DFT results

A surface Ga atom (bonded to 3 O, and to C of the adsorbate; 0.1 Å above the adsorbate-free surface's top heavy atom; one of 2 alike) beside reacted AlEt3 (split into C4H10Al (on Ga and O) and C2H5 (on Ga)) on clean β-Ga2O3(010) slab (coverage 0.73 × 10¹⁴ cm⁻²) was studied in r2SCAN ΔSCF on r2SCAN+rVV10 geometries (remark: its lab check passed, but had no case like this; the surface is metastable, as it has a lower form; other products may be lower), where its Ga 2p3/2 binding energy shift relative to the substrate peak equals -0.31 eV, its Ga 2p3/2 XPS shift due to initial-state effects, measured from the substrate's own peak equals -0.13 eV and its Ga 2p3/2 final-state shift vs. the substrate line equals -0.18 eV.